First-principles data

Within rMS-RPBEl, substitutional molybdenum on the aluminum site (MoAl) in Heusler NbRu<sub>2</sub>Al (1 in every 8 substituted) is found to have a near-Fermi-level density of states (DOS, window half-width ≈ 0.4 eV) of 0.280 states/eV per atom.
Substitutional nitrogen on the sulfur site (NS) in famatinite Cu<sub>3</sub>SbS<sub>4</sub> (I-42m, tetragonal) (12.5% N doping) was studied in PBEsol+D3(BJ), where its near-Fermi-level density of states (DOS, window half-width ≈ 0.4 eV) equals 0.427 states/eV per atom.
Within DFT (r2SCAN), substitutional copper on the cobalt site (CuCo) (8-fold site) in Fe<sub>2</sub>Co<sub>3</sub> (I4/mmm, tetragonal) (1 in every 15 substituted) is found to have a near-Fermi-level density of states (DOS, window half-width ≈ 0.4 eV) of 0.463 states/eV per atom, a spin polarisation in the vicinity of the Fermi level of -40.75 %, a net spin magnetic moment per cell of 54.44 μB and a largest single-site spin moment (m<sub>max</sub>) of 3.028 μB.
Within DFT (r2SCAN), Mn<sub>4</sub>Pt<sub>2</sub>CuAg (C222, orthorhombic) (remark: not the ground state) is found to have a near-Fermi-level density of states (DOS, window half-width ≈ 0.4 eV) of 0.414 states/eV per atom, a spin polarisation in the vicinity of the Fermi level of -33.46 %, a Voigt–Reuss–Hill shear modulus of 45.05 GPa, a modulus of elasticity (Hill average) of 121.3 GPa, a largest single-site spin moment (m<sub>max</sub>) of 4.167 μB and an E<sub>mix</sub> (ref. Mn<sub>2</sub>PtCu and Mn<sub>2</sub>PtAg, both I-4m2) of 10.93 meV atom⁻¹.